crystal, space group, system, method, result
LiZr2RhIrCuSn2, P-4m2, -, r²SCAN+rVV10, bulk elastic modulus 159 GPa
LiBiS2, Pnma, -, G₀W₀@r²SCAN (with r²SCAN's spin-orbit coupling added), minimum vertical band gap from one-shot GW with spin-orbit coupling 2.37 eV; smallest vertical gap minus band gap by single-shot GW including spin-orbit effects 0.15 eV
Ba4CrHfMo2O12, R-3m, "j: 0.3, double counting: following, bands: r2scan, kelvin: 600", "r²SCAN+DMFT at 600 K with J = 0.3 eV, paramagnetic, with an assumed rate for phonons", DMFT resistivity in the paramagnetic state at 600 K 278 uOhm cm
MgSnN2 (magnesium tin nitride), Pna2_1, -, r²SCAN, total magnetic moment per atom 0.00 μB/atom
SrLaC4, C2/m, -, "r²SCAN, from the optical spectrum", intraband plasma frequency 3.64 eV
PbCdSiS4, Ama2, -, r²SCAN+rVV10, total magnetic moment per atom 0.00 μB/atom
(213)-oriented CaCo2Zn2 surface, I4/mmm, -, r²SCAN, surface formation energy 0.98 J/m²
ThMgAsN, R-3m, temperature: 300, HSE, BTE-predicted c-direction phonon thermal conductivity κ_ph at 300 K in HSE06 4.98 W/(m K)